| Formula | Space group | Case | Functional | Remark | Result | observed |
|---|---|---|---|---|---|---|
| D022 niobium trialuminide | - | - | r²SCAN | doubtful | ab-plane electron-phonon resistivity at 300 K 25.70 μΩ·cm; phonon-limited electrical resistivity ρc at 300 K 21.21 μΩ·cm; electron-phonon coupling parameter 0.081; mean free path of electrons at 300 K 45.08 nm | - |
| rhombohedral Au2SnSb | R-3m | - | GGA-PBEsol | - | lowest optical-branch frequency at the BZ center (negative for an imaginary mode) 82.00 cm⁻¹; ab-plane electron-phonon resistivity at 300 K 10.93 μΩ·cm; phonon-limited electrical resistivity ρc at 300 K 13.69 μΩ·cm; electron-phonon coupling parameter 0.716; mean free path of electrons at 300 K 7.782 nm | - |
| orthorhombic Ca3Cu2O5 | Immm | - | HSE | - | V/N 12.2 Å3/atom | - |
| monoclinic Y4In3GaSe2 | Pm | - | DFT-LDA | - | density of states N(E) averaged over approximately EF ± 0.4 eV 0.264 states/eV per atom | - |
| zinc blende aluminum arsenide | - | at 6 GPa | PBE0@PBE | - | computed band gap Eg 2.62 eV | AlAs (F-43m) at ambient pressure: band gap = 2.17 eV (298 K) |
| hexagonal Ti5In | P-62m | - | SevenNet-l3i5 (machine-learned potential) | - | V/N 18.2 Å3/atom | - |
| rhombohedral Cs2RbMg3H9 | R-3m | - | r2SCAN+rVV10 | - | ΔEf -0.36 eV atom⁻¹ | - |
| tetragonal ordered In0.5Ga0.5Sb | P-4m2 | +5.4% shear strain between [110] and [001] | PET-MAD-S 1.6 (machine-learned potential) | - | ΔE vs. the undeformed cell 9.007 meV/atom; σ_shear 1.660 GPa | - |
| monoclinic cadmium metastannate | P21/m | - | GGA-PBEsol | - | B0 109 GPa | CdSnO3 (phase not stated): bulk modulus = 185 GPa |
| MgAu2Sn | P4/mmm | - | DFT-LDA | - | ΔEf -0.32 eV atom⁻¹ | - |
| tetragonal SrMg2La | P4/mmm | - | BLYP | - | ρ0 × λ (∥ c) 33.44 10⁻¹⁶ Ω m² | - |
| tetragonal NiAu3 | P4/mmm | -1.5% biaxial strain in the (001) plane | r²SCAN | - | strain perpendicular to the (001) plane 2.720 % | - |
| orthorhombic VWPd2 | Cmmm | - | HISS+SOC | - | V/N 14.4 Å3/atom | - |
| Ba2LaNbO6 | R-3 | +1.6% biaxial strain in the (0001) plane | HSE | - | computed band gap Eg 4.56 eV | - |
| zinc-blende ZnS | F-43m | +1% uniaxial strain along [110] | GGA-PBEsol | - | lowest optical-branch frequency at the BZ center (negative for an imaginary mode) 277.5 cm⁻¹; directionally averaged lattice thermal conductivity κL at 300 K 40.52 W/m·K; mean phonon thermal conductivity κph at 300 K, excluding phonon-isotope scattering 46.48 W/m·K | ZnS (cubic, F-43m): thermal conductivity = 27 W/(m K) (single crystal, undoped) |
| tetragonal SrAu2P | I-4m2 | - | r²SCAN | - | product of resistivity and electron mean free path in the ab plane 24.19 10⁻¹⁶ Ω m²; ρ0 × λ (∥ c) 15.62 10⁻¹⁶ Ω m² | - |
| rhombohedral SrMgAl2 | R3m | - | SevenNet-l3i5 (machine-learned potential) | without LO-TO splitting | highest phonon wavenumber at q = 0 (without LO–TO splitting) 316 cm⁻¹ | - |
| tetragonal Sc6Co3RuNi2 | I4mm | - | GGA-PBEsol | - | ΔEf -0.45 eV atom⁻¹ | - |
| Ir4Co | R-3m | - | PBEsol+SOC | - | density of states N(E) averaged over approximately EF ± 0.2 eV 1.034 states/eV per atom; largest local spin magnetic moment μ_spin 1.536 Bohr magnetons; maximum absolute local orbital moment 0.092 Bohr magnetons | - |
| TiPd | P4/mmm | - | r²SCAN | - | ΔEf -0.49 eV atom⁻¹ | - |
| cubic TiNbCr4 | F-43m | - | HSE | - | computed band gap Eg 0.00 eV | - |
| monoclinic CoPtCu10 | C2/m | at 1.5 GPa | PBEsol+DMFT | - | largest paramagnetic-state d-shell local moment at long times 1.455 Bohr magnetons; instantaneous d-shell moment (maximum over sites) 1.756 Bohr magnetons; QP mass enhancement 3.841 | - |
| tetragonal ScAu2Sn | P4/mmm | - | r²SCAN | - | density of states N(E) averaged over approximately EF ± 0.2 eV 0.511 states/eV per atom; mean carrier speed at the Fermi energy 7.015 10⁵ m/s; polarization-averaged intraband plasma energy 6.363 eV; in-plane Drude plasma frequency 5.352 eV; c-axis Drude plasma frequency 8.011 eV; orientation-averaged ρλ product 9.757 10⁻¹⁶ Ω m² | - |
| hexagonal ScNiGe | P-62m | - | r²SCAN | - | ab-plane electron-phonon resistivity at 300 K 38.63 μΩ·cm; phonon-limited electrical resistivity ρc at 300 K 17.92 μΩ·cm; electron-phonon coupling parameter 0.286; mean free path of electrons at 300 K 5.951 nm | - |
| monoclinic LuSbI6 | C2 | +2% biaxial strain in the (001) plane | rVV10 | - | lowest optical-branch frequency at the BZ center (negative for an imaginary mode) 31.87 cm⁻¹ | - |
| monoclinic magnesium hexafluorozirconate | C2/m | - | r²SCAN | doubtful: the cell's symmetry or starting geometry may have kept it from a lower structure | V/N 15.9 Å3/atom | - |
| Pb2Hg4STe5 | P3m1 | on the lattice of Cd2Hg4STe5 | GGA-PBEsol | - | lowest optical-branch frequency at the BZ center (negative for an imaginary mode) -28.15 cm⁻¹ | - |
| cubic Ta2WTi | F-43m | - | GGA-PBEsol | - | B0 207 GPa | - |
| Mg2Ni3Si Laves phase | - | - | r²SCAN | - | ΔEf -0.44 eV atom⁻¹ | - |
| trigonal SrCaAu2Ga2 | P-3m1 | - | HSE | - | lowest optical-branch frequency at the BZ center (negative for an imaginary mode) 58.21 cm⁻¹ | - |
| orthorhombic Ti2N2O | Cmc21 | - | GGA-PBEsol | - | G_Hill 28.01 GPa; Young's modulus E in the Hill approximation 77.07 GPa; Poisson's ratio νH in the Hill approximation 0.376; vL (polycrystal) 7.020 km s⁻¹; isotropic aggregate VS 3.130 km s⁻¹ | - |
| hexagonal Ti2AuAgAl2 | P-6m2 | - | GGA-PBEsol | - | mass per unit volume 7.842 g/cc; average nearest-neighbor distance 2.642 Å; unit cell dimension a 4.423 Å; lattice parameter c 5.681 Å; mean Au-site bond distance (CN = 11) 2.810 Å | - |